Calculated properties

Compound & Space group & System & Method & Remark & Work function [eV] & measured \\
\hline
Ta & Im-3m & (311) surface, 3.5 Å film & vdW-DF2 & - & 4.33 & Ta (A2, Im-3m): work function = 4.1 eV \\
Ba$_{3}$Al$_{2}$Ge$_{4}$ (010) surface & C2/m, no. 12 & 6.5 Å thin film & DFT-r2SCAN & - & 3.18 & - \\
ScTiIr (001) surface & Pnma, no. 62 & 7.7 Å thin film & r2SCAN+SOC & - & 3.24 & - \\
Ir$_{2}$Ni & - & (001) thin film, film thickness ~12 Å, {110}-oriented with respect to the parent cubic axes, Rh in place of the outermost Ir & rev-vdW-DF2 & - & 4.53 & - \\
Ba$_{2}$Au$_{2}$Sn (010) surface & Immm, no. 71 & 9.6 Å thin film & DFT-HSE06 & doubtful & 3.22 & - \\
PdCu$_{4}$Zn$_{5}$ (110) surface & P4/mmm, no. 123 & 6.3 Å thin film & r2SCAN+D3(BJ) & doubtful: the cells may differ in a second way, such as a distortion that only some of them made, so their differences needn't come from the stated change & 4.70 & - \\
Pd$_{2}$Au$_{3}$Sn$_{2}$ (010) surface & C2/m, no. 12 & 5.2 Å thin film & DFT-PBEsol & - & 4.71 & - \\
CaMgPt$_{2}$Al$_{2}$ (10$\bar{1}$0) surface & P$\bar{3}$m1, no. 164 & 7.6 Å thin film & MS-B86bl & - & 4.19 & - \\